Simulation summary

(011)-oriented BaP10 surface [Cmc21] / r2SCAN (remark: may be polar) / surface formation energy: 0.4 J m-2
(001)-oriented Ni12Pt3Al surface [P4/mmm] / r2SCAN / surface formation energy: 2.4 J m-2